Calculated properties

PBE+D3(BJ) gives WSeTe in P-6m2 a density of 9.891 g/cc, an average nearest-neighbor distance of 2.615 Å, a lattice parameter a of 3.380 Å and a unit cell dimension c of 26.49 Å.
Experiment gives Zn (P63/mmc) a density of 7.13 g/cm³ (at STP) and a = 2.66, c = 4.94 Å (hexagonal). DFT-PBEsol predicts that hcp zinc has a density of 7.643 g/cc, an average nearest-neighbor distance of 2.615 Å, a lattice parameter a of 2.615 Å, a unit cell dimension c of 4.796 Å and an average distance from the Zn site to its 6 nearest neighbors of 2.615 Å.